With PBEsol, we obtain for Pt7Al (Fm-3m) (+2% uniaxial strain along [111]) an energy relative to the unstrained structure of 4.266 meV per atom and a longitudinal stress in uniaxial tension (+) or compression (−) of 4.725 GPa.